Simulation summary

a (0001)-oriented ZrTi6Ge4 surface (space group R-3m, rhombohedral) (21.1 Å film) was studied in DFT-r2SCAN, where its DOS near EF (about ±0.2 eV) equals 0.990 states/eV per atom. A neutral F vacancy (2-fold site) in cesium trifluoromethoxide (space group P21/c, monoclinic) (24-atom cell) was studied in v2-sregTM, where its net spin magnetization integrated over the cell equals 1.002 μB and its highest spin moment of any atom equals 0.312 μB. As substituting for Ge (site 2 of 3) in YMn6Ge6 (space group P6/mmm) (16.7% As) was studied in DFT-r2SCAN, where its a equals 5.214 Å, its lattice constant c equals 8.135 Å, its doped-site bond distance d_avg, averaged over the 6 nearest neighbours equals 2.508 Å and its atomic volume change ΔΩ/Ω0 equals 1.301 %. Within DFT-r2SCAN, neutral Ni on the Si site in Ni9ZnSi2 (space group P4/mmm, tetragonal) (48-atom cell) is found to have a DOS near EF (about ±0.4 eV) of 0.698 states/eV per atom, a spin polarization ratio near the Fermi energy of -49.80 %, a net spin magnetization integrated over the cell of 12.03 μB and a highest spin moment of any atom of 0.951 μB. ScTlGeBr6 (space group P312) was studied in DFT-r2SCAN, where its a equals 7.086 Å and its lattice constant c equals 7.158 Å. Within PBEsol+U, BaSrCrNbO6 (space group F-43m, cubic) (remark: not the ground state) is found to have a net magnetization of 0.3 μB/atom. Within HSEsol, a (001) film of PtCu2 (about 11 Å thick) is found to have a theoretical energy band gap of 0.0 eV. ordered AgTe0.5S1.5 (space group Cc, monoclinic) was studied in DFT-PBEsol, where its theoretical energy band gap equals 0.8 eV.